{"formula": "Ga2Au8Mg(001) surface", "sg": "#12", "case": "d_slab = 12.4 Å", "xc": "PET-OMat-S (machine-learned potential)", "specific surface energy [J/m²]": 0.66}
{"formula": "AuTa8", "sg": "#139", "xc": "r²SCAN", "cell length a [angstrom]": 9.662, "lattice parameter c [angstrom]": 3.450, "density [g cm⁻³]": 16.96, "⟨d_NN⟩ [angstrom]": 2.838, "shortest interatomic distance d_min [angstrom]": 2.814}